amorphous In-Zn oxide (In:Zn = 2:1), O atom (bonded to 3 In; to 3 In and 1 Zn without the defect; 3.94 Å from the defect) at an O vacancy (charge +2; the missing O was bonded to 3 In and 1 Zn; nearest metals Zn at 2.1 Å, In at 2.4 Å, In at 2.5 Å, In at 3.0 Å and Zn at 3.7 Å) by r2SCAN meta-GGA (remark: such values missed their lab check; a learned potential made the glass; includes a lasting rearrangement of the glass) → ¹⁷O quadrupole coupling constant (C_Q) 4.38 MHz, η (EFG) 0.21